formula, system, method, remark, result
polar orthorhombic (Pca21) Hf0.5Zr0.5O2 with Ti on 12.5% of the cation sites, "(111) epitaxial film, biaxial strain of -2%, alloy modelled by one Hf14Zr14Ti4O64 SQS, spatially uniform switching where the spacer layers turn polar and the polar layers turn into spacers", DFT (LDA), the same calculation in r2SCAN+rVV10 missed its lab check; real films switch at far lower fields, "intrinsic coercive field from the maximum slope of the switching path, forward 12.0 MV/cm; ideal coercive field from the steepest point of the switching energy profile, backward 9.6 MV/cm"
pristine Al(111), "O atom (in CO; bonded to C) of the adsorbed product of the step CoCp(CO)2 → Co(C5H5)(CO)* + CO*, surface coverage 0.91 nm⁻²", r2SCAN ΔSCF on r2SCAN+rVV10 geometries, not checked against measurements; the product may have lower forms, "E_B(O 1s) plus adsorbate-free surface work function, minus E_B of O bonded to C in gaseous CoCp(CO)2 -2.32 eV; initial-state part of the O 1s shift (relative to O bonded to C in gaseous CoCp(CO)2, after adding the adsorbate-free surface's work function) 0.98 eV; final-state (screening) part of the O 1s shift (relative to O bonded to C in gaseous CoCp(CO)2, after adding the adsorbate-free surface's work function) -3.30 eV"
α-cristobalite SiO2(101) with a single-silanol density of 4.9 nm⁻², "band of the O-H stretch of hydrogen-bonded OH bonded to Si (one mode per cell) at the reacting site after the step Hf-O-H* + SiMe3(NMe2) → Hf-O-SiMe3* + HNMe2 (earlier: HfCl4 binds at O-H and loses Cl as HCl, then H2O replaces the grafted group's Cl with OH, releasing HCl (three times)), cell area 1.6 nm²", rev-vdW-DF2, such values missed their lab check in r2SCAN+rVV10; another conformer than in r2SCAN+rVV10; the product may have lower forms, harm. freq. 3238 cm^-1
low-density amorphous InGaZnO4 (5.53 g/cm³), "In atom (bonded to 5 O; 3.73 Å from the defect) at an O vacancy holding one H (charge -1; as H on metal; the missing O was bonded to 3 In and 1 Zn; nearest metals Zn at 2.1 Å, In at 2.3 Å, In at 2.5 Å, In at 2.5 Å and In at 2.8 Å)", DFT (r2SCAN), "such values missed their lab check, which had only other elements; a learned potential made the glass; it may ionize in a larger cell; metals trap two of the electrons, and in HSE06 such forms are almost never as stable as charge +1", ¹¹⁵In quadrupolar coupling constant C_Q 115 MHz; EFG asymmetry parameter η 0.50